Computed values

With r2SCAN on HSE06 geometries, we obtain for F(O)-F(O) in m-ZrO₂ (charge +1, spin 1/2, on the O site with 3 Zr at a mean 2.09 Å and the O site with 3 Zr at a mean 2.09 Å, about C1 symmetry, nucleus: Zr with 7 O at 2.07 to 2.27 Å, 3.28 Å from the atom with the most spin) (remark: hardly checked against measurements for such a metal; much of the isotropic part may be the PAW potential's error; the isotropic part is numerically unsure by about 3 MHz; the orbital term is left out, and may be large; the isotropic part lacks core polarization; in a test radical the isotropic part was over 25% off the all-electron value) a ⁹¹Zr Fermi contact term A_iso of 21.0 MHz.